DFT results

PBEsol predicts that Si: silicon with 4 C added, structure e2f77c has an energy from the start of 1.10 eV.
DFT (r2SCAN) gives HfO2: monoclinic HfO2 with 2 Al added, and 2 Hf and 1 O removed, structure e1d2c3 an energy from the start of -0.69 eV.
DFT (r2SCAN) gives Al2O3: α-Al2O3 with 4 N added and 2 O removed, in charge state −2, structure 378a0f an energy from the start of -0.82 eV.
PBEsol gives SiO2: α-quartz with 1 C and 2 H added, in charge state +2, structure ea270c an energy from the start of -0.28 eV.
DFT (r2SCAN) predicts that SiC: 4H-SiC with 3 C removed, structure a7c128 has an energy from the start of -0.55 eV.
PBEsol predicts that Ru: the Ru(0001) surface with 1 O and 2 H added, structure f5efc7 has an energy from the start of -1.29 eV.